Computed values

formula & case & method & remark & free surface segregation energy E$_{seg}$ (bulk Cu substitutional reference, most stable site on either fracture surface, exothermic negative) [eV] \\
\hline
In-doped Cu Σ5 (210)[001] symmetric tilt grain boundary (fcc) & 0.86 nm² per solute atom & DFT-r2SCAN & not checked against measurements & -1.35 \\